Calculated properties

Compound & Symmetry & Theory & Remark & Result \\
\hline
BaSr6Bi3Fe3O16 & I4mm & r²SCAN+U & - & largest sphere-integrated spin magnetic moment 3.73 μB \\
NpCa2Rb3O6 & No. 12 & r2SCAN meta-GGA & - & site-resolved magnetic moment (Np) 1.85 μB \\
Mo4W3Ta & No. 71 & r2SCAN meta-GGA & - & shortest W–Mo bond length 2.71 angstrom; shortest Ta–W bond length 2.75 angstrom \\
CaTlTeBr & No. 160 & r²SCAN with spin–orbit coupling & - & SOC-induced split-off energy of the valence band 0.76 eV; valence-band spin-splitting energy 22 meV; valence-band spin-splitting strength αv 0.40 eV Å; magnitude of the conduction-band spin splitting 570 meV \\
ordered Mg0.5Hg0.5O & No. 15 & r2SCAN meta-GGA & - & size of the O NMR quadrupolar coupling CQ 8.00 MHz; highest ν_NQR(O) 2.40 MHz \\
Tl4I3F & No. 71 & r²SCAN+rVV10 & - & average QTAIM charge of Tl 0.64 e; average QTAIM charge of I -0.59 e; average QTAIM charge of F -0.80 e \\
ordered PtSb0.5As0.5 & No. 156 & r2SCAN meta-GGA & - & shear modulus μ 24.6 GPa; E-modulus 68.9 GPa; Poisson coefficient 0.40; crystallographic density Dx 11.4 g/cm^3; bulk modulus under hydrostatic loading 113 GPa; AU 1.6 \\
NiTlO3 & No. 62 & r²SCAN+U & - & N(EF) 0.14 per eV per atom \\
C9H13NO5 & No. 2 & r²SCAN+rVV10 & - & heat of formation -0.36 eV/atom \\
GaSnS2 & I4/mcm & r2SCAN meta-GGA & metallic, and in good metals electrons carry most of the heat & bulk modulus divided by modulus of rigidity 3.15; compressional wave velocity 3.70 km s⁻¹; transverse sound velocity 1.75 km s⁻¹; Debye sound velocity vD 1.97 km s⁻¹; Debye temp. 203 K; minimum lattice thermal conductivity 0.48 W m⁻¹ K⁻¹ \\
Na2KAsO4 & No. 121 & r2SCAN meta-GGA & - & heat of formation -1.89 eV/atom \\
Co2Sc3Si7 & No. 65 & r2SCAN meta-GGA & - & computed electronic band gap 0.00 eV \\